| Crystal | Symmetry | System | Theory | Remark | Result |
|---|---|---|---|---|---|
| trigonal Zr3Se2Te4 | P-3m1 | Se-site Bi (BiSe), 1 out of 8 | DFT (LDA) | - | density of electronic states g(E) within roughly 0.4 eV on either side of the Fermi level 0.325 states/eV per atom |
| cubic Ba4SrB3N6 | Im-3m | - | DFT-PBEsol | - | density of electronic states g(E) within roughly 0.4 eV on either side of the Fermi level 0.460 states/eV per atom |
| tetragonal Nb3Au2 | I4/mmm | Au-site Sn (SnAu), 1 out of 10 | SG4 | - | density of electronic states g(E) within roughly 0.4 eV on either side of the Fermi level 0.596 states/eV per atom |
| Ti8Ru3Pd | P4/mmm | neutral Ti-on-Ru antisite (site 2 of 2), 48-atom cell | DFT-PBEsol | - | density of electronic states g(E) within roughly 0.4 eV on either side of the Fermi level 0.950 states/eV per atom |
| cubic Mn23C6 | Fm-3m | - | DFT-r2SCAN | doubtful | density of electronic states g(E) within roughly 0.4 eV on either side of the Fermi level 0.700 states/eV per atom; spin polarization near EF 6.17 %; maximum spin magnetic moment on a single atom 3.490 μB |
| MgLaPd | P-62m | - | AM05 | - | density of electronic states g(E) within roughly 0.4 eV on either side of the Fermi level 0.755 states/eV per atom |
| orthorhombic Ag2AuSn | Cmcm | - | SG4 | - | density of electronic states g(E) within roughly 0.4 eV on either side of the Fermi level 0.325 states/eV per atom |
| Fe6ZnInN2 | Fm-3m | neutral Fe-on-In antisite, 40-atom cell | DFT-HSE06 | - | density of electronic states g(E) within roughly 0.4 eV on either side of the Fermi level 0.233 states/eV per atom; spin polarization near EF -60.10 %; net spin magnetic moment per cell 60.88 μB; maximum spin magnetic moment on a single atom 3.162 μB |